α-quartz SiO2 (P3221), vacancy of Si, net spin 1 μB at charge -1 and 0 μB at charge -2, in a metastable form at charge -1 by DD-r²SCAN (remark: one charge is never the lowest (negative U); such values missed their lab check) → vertical emission energy if radiative (electron capture at charge -1) 3.22 eV, vertical photoionization energy (electron release from charge -2) 6.12 eV, vertical emission energy if radiative (hole capture at charge -2) 4.47 eV, vertical photoionization energy (hole release from charge -1) 7.36 eV
MnP-type palladium monogermanide, r2SCAN structure, axes b < a < c by r²SCAN + Boltzmann transport with a constant mean free path (remark: this method missed its lab check; the bands' parts of the mean Hall coefficient nearly cancel, so unequal scattering could change even its sign) → apparent carrier density from the size of the mean Hall coefficient at 295 K 5.19 ×10²² cm⁻³, Hall mobility at 295 K per nm of mean free path 0.790 cm²/(V s)
aluminium (Al) (Fm$\bar{3}$m, No. 225), Ru_Al-H_i pair, 108-site supercell, 3.34 Å apart, sharing 3 host neighbours, H beside 6 Al by RPBE on rescaled r²SCAN geometries (remark: not checked against measurements; takes r2SCAN's k-mesh correction, which is too large for this functional) → binding energy (positive if they attract) -0.079 eV
the gas-phase dissociative electron attachment e⁻ + CHF2CF2CHF2 → CHF2CF2⁻ + CHF2, parent molecule: 1,1,2,2,3,3-hexafluoropropane by ωB97M-V//ωB97X-D3(BJ) (remark: not checked against measurements) → thermochemical threshold energy at 0 K 2.32 eV
ordered Sc$_{0.125}$Al$_{0.875}$N (Cm, No. 8), Ta in an interstitial position ($\mathrm{Ta_{i}}$), an ordered alloy by HSE06 (remark: a lower state may be missing; spin-orbit coupling matters here, and is left out; less sure for a partly filled d or f shell; the host's gap may be too narrow; this method missed its lab check) → transition level above valence band (+4/+3) 1.85 eV, transition level below conduction band (+4/+3) 3.53 eV, transition level above valence band (+3/+2) 2.83 eV, transition level below conduction band (+3/+2) 2.55 eV, transition level above valence band (+2/+1) 3.45 eV, transition level below conduction band (+2/+1) 1.93 eV
elemental rhodium (Rh) (Fm$\bar{3}$m, No. 225), carbon interstitial at an intrinsic-type stacking fault with (111) fault plane by r2SCAN → Bader charge of C (on the lowest site in the fault) -0.59 e, distance from C to its nearest atom (on the lowest site in the fault) 1.985 Å, Bader charge of C (far from the fault) -0.59 e, distance from C to its nearest atom (far from the fault) 1.999 Å, relaxation volume (far from the fault) 8.2 Å³
gaseous Rh(CO)(NO), name: carbonyl(nitrosyl)rhodium by ωB97M-V without VV10//ωB97X-D3(BJ) → dipole moment 2.22 D
bare alpha-Al$_2$O$_3$ (0001), F atom (bonded to Al of the surface) of the adsorbed product of the step MoF6 → MoF5* + F*, coverage 0.73 per nm² by PBEsol ΔSCF on r²SCAN+rVV10 geometries (remark: not checked against measurements; the product may have lower forms) → core-level F 1s binding-energy shift (relative to F bonded to Mo in gaseous MoF6) -4.05 eV
dissociative ionization channel e⁻ + [ZnBr$_2$]2(g) → ZnBr$_2$⁺(g) + ZnBr$_2$(g) + 2 e⁻ by ωB97M-V//ωB97X-D3(BJ) (remark: not checked against measurements) → thermochemical threshold energy at 0 K 11.61 eV
single Ne atom on a pristine freestanding hexagonal SiO$_2$ bilayer, at the transition state for passing through by HSE06-D3(BJ) on r²SCAN+rVV10 geometries → theoretical gap between the filled and empty levels at Γ (in a periodic sheet of 84 atoms) 7.36 eV
an N dangling bond (backed by three Ga) near the interface of Al2SiO5 on GaN(0001), 1.2 Å into the GaN from interface 2, the N face, (000-1), of GaN against Al2SiO5, Fermi level at the VBM of GaN, against H2 molecules by r2SCAN (remark: one site in one model; not checked against measurements) → formation energy from the H-passivated site (charge 0) 2.47 eV, formation energy from the H-passivated site (charge -1) 3.31 eV
ZnInGaO4 (R3m), P on In's site, ordered model, charge +2 by r2SCAN → distance from P to O (the 3 nearest O) 1.77 Å, stretching force constant between P and O (the 3 nearest O) 1.0 eV/Å², distance from P to O (the 4th to 6th nearest O) 1.79 Å, stretching force constant between P and O (the 4th to 6th nearest O) 0.0 eV/Å²
Ge–Ge oxidation by H$_2$O$_2$(aq) in the Ge(GeH$_3$)$_2$(OH)-GeH$_3$ cluster model of Ge, 3 further explicit waters, etchant at 1 mol/L, one-step oxidation by r²SCAN-D4/SMD//B3LYP-D4 (remark: this method missed its lab check) → Gibbs energy of the reactant complex relative to the separated reactants (25 °C) 16.4 kJ/mol, Gibbs energy of the transition state relative to the separated reactants (2 Ge-O bonds form, Ge-Ge breaks, O-O breaks and 2 H transfers, 25 °C) 89.8 kJ/mol, Gibbs energy of the product complex relative to the separated reactants (25 °C) -348.2 kJ/mol
CH$_3$C(O)CHC(CH$_2$)O on the (111) surface of platinum by RPBE//rev-vdW-DF2 (remark: the same calculation in rev-vdW-DF2 missed its lab check) → formation energy (against CH4(g), H2O(g) and H2(g)) 7.44 eV
pristine monoclinic HfO$_2$($\bar{1}$11) slab after swapping 0.8 O atoms per nm² for 2 Br atoms each, 1.31 nm² cell by r²SCAN+rVV10 (remark: from a provisional projection) → mean ICOHP of the intact back bonds to O before the modification (surface Hf bonded to 1 Br of the added atoms) -4.36 eV, mean ICOHP of the intact back bonds to O after the modification (surface Hf bonded to 1 Br of the added atoms) -4.44 eV
gas-phase dissociative electron attachment e⁻ + Ga(allyl)3 → Ga(allyl)2⁻ + allyl by B2GP-PLYP-D3(BJ)//ωB97X-D3(BJ) (remark: not checked against measurements) → thermochemical threshold energy at 0 K 0.89 eV
Ru(0001), with a full layer of H in fcc hollows, band of the in-plane vibration of H bonded to three Ru (the higher in wavenumber of 2 such; 6 modes per cell), 1.0 nm² cell by rev-vdW-DF2 (remark: such values missed their lab check in r2SCAN+rVV10) → harmonic wavenumber (intensity-weighted mean) 906 cm-1
gas-phase reaction MoO2Cl2 → MoO2Cl + Cl by a collision-limit estimate on ωB97M(2)//PBE0-D3(BJ) (remark: not checked against measurements) → log10 of an upper bound on the high-pressure rate constant in s⁻¹ (200 °C) -28.1, log10 of an upper bound on the high-pressure rate constant in s⁻¹ (300 °C) -20.1, log10 of an upper bound on the high-pressure rate constant in s⁻¹ (400 °C) -14.6
aqueous conversion of [VO(O2)(OH)(H2O)3] (distorted pentagonal bipyramidal, singlet, ligand bound by 2 O) to [VO(O2)(OH)(H2O)2] (trigonal prismatic, singlet, ligand bound by 2 O), balanced by liquid water; ligand, in any protonation state: peroxide by r²SCAN-D4/SMD//B3LYP-D4 with no outer waters (remark: not checked against measurements) → standard Gibbs energy change at 25 °C -21.2 kJ/mol
reaction Ir(acac)* + O* → Ir* + CH3C(O)2CHC(CH3)O* on Ir(111), acac: acetylacetonate by harmonic transition-state theory on RPBE//rev-vdW-DF2 (remark: the saddle is only one stage's, and another may be higher; DFT didn't follow the whole path) → log10 of the forward rate constant in s⁻¹ (200 °C, per site at unit coverages) -3.4, log10 of the forward rate constant in s⁻¹ (300 °C, per site at unit coverages) -0.4, log10 of the forward rate constant in s⁻¹ (400 °C, per site at unit coverages) 1.7, log10 of the backward rate constant in s⁻¹ (300 °C, per site at unit coverages) 7.3
C$_4$H$_5$NO$_2$ (solvent: water), singlet, protonated at amide N; ligand, in any protonation state: succinimidate by ωB97M-V/SMD//B3LYP-D4 with no outer waters → HOMO energy -10.283 eV, LUMO energy (may be a diffuse state) 1.067 eV, continuum solvation energy -51.0 kJ/mol, dipole moment 3.16 D
near-interface Si dangling-bond defect (two Ge neighbors, one O neighbor) in HfO$_2$/SiO$_2$/strained Si$_{0.75}$Ge$_{0.25}$(001) (lattice-matched in plane to Si), 0.4 Å into the Si0.75Ge0.25 from interface 4, the lower (001) face of Si0.75Ge0.25 against SiO2, total charge 0, reaction: Si-H → bare Si + H in a nearby bond by HISS (remark: one path at one site in one model; the bonds that change differ from those named; the same calculation in HSE06 missed its lab check) → forward barrier 3.19 eV, reverse barrier 1.32 eV, reaction energy (final less initial state) 1.87 eV
β-Si$_3$N$_4$(0001) (6.0 NH$_2$/nm², 6.0 NH/nm²), Al atom (bonded to O and 2 C, and to N of the surface) of intact adsorbed AlMe2(OiPr), coverage 0.67 per nm² by HSE06 ΔSCF on r²SCAN+rVV10 geometries (remark: not checked against measurements) → core-level Al 2p3/2 binding-energy shift (relative to Al bonded to O and 2 C in gaseous AlMe2(OiPr)) -2.88 eV
clean MgO(100) slab, C atom (bonded to 3 H and Si; one of 3 alike) of intact adsorbed SiMe3(NMe2), coverage 0.71 per nm² by r²SCAN+rVV10 → bond length C-H 1.09 Å, bond length C-Si 1.87 Å, height above the adsorbate-free surface's top heavy atom 3.0 Å